First-principles data

compound	system	functional	remark	result
single Bi adatom on Si(100)-(2×1):H (1 H per Si dimer atom)	-	DFT-PBEsol	the same calculation in r2SCAN+rVV10 missed its lab check on barriers	E_d (hopping, easiest direction) 1.566 eV
rutile SnO₂(110), initially bare, after 6.2 H per nm² were adsorbed	removal of one surface atom as H2O(g), 1.29 nm² cell	rev-vdW-DF2//r2SCAN+rVV10	not checked against measurements; a rebuilt layer, which a real surface needn't reach; an upper bound; electrons probably enter the slab's conduction band, so it's sensitive to the cell and method; sensitive to the slab's thickness	removal energy at the easiest site found, with any ligands taken from the surface 1.05 eV
amorphous Ga-Zn oxide (Ga:Zn = 1:1)	O atom (bonded to 2 Ga and 1 Zn; 2.94 Å from the defect) at an O vacancy holding one H (charge -1; as H on metal; the missing O was bonded to 1 Ga and 3 Zn; nearest metals Zn at 1.7 Å, Zn at 1.9 Å, Ga at 2.2 Å, Zn at 2.6 Å and Ga at 3.2 Å)	LAK on r2SCAN geometries	such values missed their lab check; a learned potential made the glass; metals trap two of the electrons	¹⁷O C_Q 5.07 MHz
α-cristobalite SiO2(101) with 4.9 single silanols per nm²	band of the O-H stretch of OH bonded to Si (one mode per cell) at the reacting site before the step O-SiMe3* + ZrCl4 → O-ZrCl3* + SiMe3Cl (earlier: SiMe3(NMe2) binds at O-H and loses NMe2 as HNMe2), 1.6 nm² cell	r2SCAN+rVV10	such values missed their lab check in r2SCAN+rVV10	ν̃_harm 3783 cm-1; Morse estimate of the anharmonic vibrational wave number 3594 cm-1; harmonic band position after H → D exchange 2755 cm-1
hydrogenated amorphous silicon carbon nitride (SiCN:H) with 21 at.% H (model composition Si₄₆N₃₂C₂₆H₂₈)	one NH3 molecule, at one cell's bottleneck, in a ring of 10 Si, 6 C and 4 N atoms, centred 1.79 Å from the nearest atom of the undisturbed glass, closest contact H to N 1.85 Å	r2SCAN+rVV10	the glass is a bond-switching model; for the intact gas, which may also react with the glass	jump length across the barrier 6.0 Å; largest net host-atom displacement for the hop across the barrier 1.2 Å; saddle-point energy of that single hop relative to its higher-energy endpoint (lower-precision settings) 1.66 eV; single-hop migration barrier from the deeper site (coarser settings) 2.04 eV
amorphous In-Ga oxide (In:Ga = 3:1)	54 In atoms, defect-free, quenched sample 7	DFT-r2SCAN	not checked against measurements; a learned potential made the glass	initial-state σ(ΔE_B) of In 1s across atoms 0.24 eV; lowest initial-state In 1s BE shift relative to the site average -0.58 eV; max. initial-state In 1s BE shift (vs. the mean of these In atoms) 0.40 eV
an O vacancy with added F near the interface of Si4O5N2 on Si(001)	1.5 Å into the amorphous Si4O5N2 from interface 1	DFT-r2SCAN	one site in one model; not checked against measurements	energy of passivation with F₂ molecules as the source or sink of atoms (E_F midway between the Si VBM and CBM, negative if exothermic) -3.58 eV; energy change on passivation by HF, giving off 1/2 H₂, with the Fermi level at the centre of the silicon band gap (negative if energy is released) -0.76 eV
bare cubic TaN(100), distorted	surface Ta atom (bonded to 5 N, and to Cl and Mo of the adsorbate; 0.4 Å below the adsorbate-free surface's top heavy atom) beside intact adsorbed MoOCl4, coverage 0.65 per nm²	RPBE ΔSCF on r2SCAN+rVV10 geometries	its lab check passed, but had no case like this; the thin slab distorts; the surface is metastable, as it has a lower form; partly dissociated, with a bond stretched by over 18%; the slab is probably too thin, so it may be 0.4 eV off; its calibration, in a metal, may not carry over; at best metastable, as a reacted form is lower	Ta 4f7/2 binding energy (referenced to the Fermi level, calibrated to one measured line) 23.99 eV